Computed values

monoclinic CrF$_5$ (P2$_1$) / r2SCAN+U+rVV10 / chromium 3d occupation number per atom 3.6 / occupied Cr 3d band center relative to the valence band maximum -4.50 eV / fluorine 2p occupation number per atom 5.4 / occupied F 2p band center relative to the valence band maximum -3.15 eV